Task: estimate the Boltzmann equation in r²SCAN result for half-Heusler ThNiSn (temperature: 300).
Answer: r2SCAN direction-averaged lattice thermal conductivity κL at 300 K 6.58 W m⁻¹ K⁻¹, worst-direction phonon thermal conductivity kph at 300 K (Boltzmann transport, r2SCAN) 6.58 W m⁻¹ K⁻¹, κL anisotropy (max/min) at 300 K from the r²SCAN phonon BTE 1.00, ⟨Γ/ω⟩ (phonon BTE, r2SCAN, 300 K) 1.20 % and coherence fraction κC/(κP + κC) at 300 K from r2SCAN BTE calculations 2.00 %

Task: estimate the r²SCAN+D4 result for tetragonal scheelite BiVO4 (I4_1/a).
Answer: calculated band gap 2.4 eV

Task: estimate the fully quasi-harmonic phonons in HSE06 (with r²SCAN's k-mesh correction) result for monoclinic Sr2Ca2Dy2NiAl2O11 (C2/m).
Answer: average linear thermal expansion coefficient at 300 K (HSE06, full QHA) 12.7 ppm/K

Q: What does r²SCAN give for tetragonal Ba3Nb2O7 (I4/mmm)?
A: The rigidity modulus is 70 GPa and the modulus of elasticity in tension is 179 GPa.

Q: What does PBEsol give for Zr4B2C2O (P-3m1)?
A: The calculated density is 6.73 g/cc, the decomposition energy (negative if stable) is 27 meV atom⁻¹ and the density of states at the Fermi level is 0.14 per eV per atom.

Q: What does r²SCAN give for cubic NbCo (Pm-3m) (transition: Curie)?
A: The energy cost of spin disorder is 70 meV per spin, the retention of local moment size upon spin disordering is 101 % and the P(spin-disordered) − P(spin-ordered) is 0.6 GPa.

Q: What does a calculation of effective masses (r²SCAN on HSE06's structure, without spin-orbit coupling) give for rhombohedral Ga2(SeO4)3 (R-3)?
A: The separation ΔE between the top valence band and the next lower band at the hole band edge is 0.04 eV.

Q: What does r²SCAN give for tetragonal CdZn2Ge3As2P4 (101) (I-42d) (remark: may be polar)?
A: The surface energy is 0.8 J/m².